Crystal; System; Theory; Remark; Quadrupole coupling C_Q of ⁶⁷Zn [MHz]
low-density amorphous InGaZnO4 (5.53 g/cm³); "Zn atom (bonded to 4 O; to 5 O without the defect; 3.58 Å from the defect) at interstitial H (charge +1; as a hydroxyl; nearest metals Ga at 2.5 Å, In at 2.7 Å, In at 2.7 Å, In at 2.8 Å and Zn at 3.1 Å)"; LAK on r²SCAN geometries; "such values missed their lab check; a learned potential made the glass"; -18.8